Computed values

Task: estimate the DFT (r2SCAN) result for hexagonal Pr3Lu2Au4 (P6_3/mcm, No. 193).
Answer: crystallographic density D_x 11.18 g cm⁻³ and total density of states (TDOS) at E_F 0.815 per eV per atom

Q: What does DFT (r2SCAN) give for rhombohedral Rb2Os2O9 (R-3m, No. 166)?
A: The heat of formation is -1.2 eV/atom.